{"formula": "bare a-InGaZnO4", "case": "surface Ga atom (bonded to 4 O; 2.5 Å below the surface's top heavy atom)", "xc": "PBEsol ΔSCF on r2SCAN+rVV10 geometries", "remark": "its lab check passed, but had no case like this; one small patch, and a learned potential made the glass", "core-level Ga 2p3/2 binding-energy shift (relative to the substrate's own line) [eV]": -0.25}